DFT results

According to r2SCAN+rVV10, the band of the Mo-O stretch of O bonded to Mo and Si (mixed with the Si-O stretch of O bonded to Mo and Si; one mode per cell) at the reacting site before the step O-MoCl4* + H2O → O-MoCl3(OH)* + HCl (earlier: MoCl5 binds at O-H and loses Cl as HCl) on α-cristobalite SiO2(101) surface with 4.9 single silanol groups per nm² (1.6 nm² cell) (remark: such values missed their lab check in r2SCAN+rVV10) has a wave number (harmonic) of 958 cm-1. According to DFT-PBEsol, the band of the umbrella of GeH3 bonded to Ge (mixed with the umbrella of GeH3 bonded to Si; one mode per cell) at the reacting site after the step Ge2H6(g) → GeH3* + GeH3* (at neighbouring atoms of two dimers in one row (bare Si and bare Ge)) on otherwise H-covered Si(001)-2×1 (2.4 nm² cell) (remark: the product may have lower forms) has a wave number (harmonic) of 725 cm-1. At the DFT-r2SCAN level, a N-for-C substitution complexed with a H interstitial defect in 4H-SiC (4H polytype, charge 0, Cs symmetry, local vibrational mode: the 2nd highest of 4) shows a wave number within the harmonic approximation of 1519 cm-1, a harmonic vibrational frequency of the deuterated defect (H → D) of 1106 cm-1 and a ν̃_harm (¹⁴N → ¹⁵N at the defect's N) of 1517 cm-1. According to r2SCAN+rVV10, the band of the O-H stretch of hydrogen-bonded OH bonded to two Al (one mode per cell) at the reacting site before the step O-H* + SiMe3Cl → O-SiMe3* + HCl on hydroxylated α-Al2O3(0001) surface with 15.3 bridging OH groups per nm² (1.4 nm² cell) (remark: such values missed their lab check in r2SCAN+rVV10) has a wave number (harmonic) of 3584 cm-1 and a harmonic frequency with H replaced by D of 2609 cm-1. According to rev-vdW-DF2, the band of the wag of OH2 bonded to Hf (mixed with the rock of OH2 bonded to Hf; the higher in wavenumber of 2 such; 3 modes per cell) on hydroxylated (-111) surface of monoclinic HfO2 with 2.3 terminal OH/nm², 2.3 bridging OH/nm² and 2.3 H2O/nm² (1.3 nm² cell) (remark: such values missed their lab check in r2SCAN+rVV10) has a harmonic freq. (intensity-weighted avg.) of 1054 cm-1. At the r2SCAN+rVV10 level, the band of the umbrella of GeH3 bonded to Si (one mode per cell) at the reacting site after the step GeH4(g) → GeH3* + H* (at the two atoms of one dimer (bare Si and bare Si)) on clean Si0.5Ge0.5(001)-2×1 (2.5 nm² cell) (remark: the product may have lower forms) shows a wave number (harmonic) of 773 cm-1 and a harmonic frequency with H replaced by D of 555 cm-1. According to ωB97X-D3(BJ), gaseous Al(SH)⁺ (doublet, cation of: (sulfanyl)aluminium) has a harmonic wave number ν̃ of vibration 1 of 3 in order of increasing energy of 502 cm-1, a harmonic wave number ν̃ of vibration 2 of 3 in order of increasing energy of 636 cm-1 and a harmonic wave number ν̃ of vibration 3 of 3 in order of increasing energy of 2681 cm-1. According to r2SCAN+rVV10, the band of the N-C stretch of CH3 bonded to N (mixed with the C-C stretch of CH3 bonded to C; skeletal bend at Si bonded to four N; the lower in wavenumber of 2 such; one mode per cell) at the reacting site after the step Hf(NEtMe)4 → Hf(NEtMe)3* + NEtMe* on clean β-Si3N4(0001) slab (1.5 nm² cell) (remark: such values missed their lab check in r2SCAN+rVV10; the product may have lower forms) has a wave number (harmonic) of 989 cm-1.